First-principles data

According to GGA-PBEsol, Y substituting for Ba in Ba2SrS3 [P-3m1] (1 in 18) (remark: doubtful) has a substitution energy of 0.3 eV.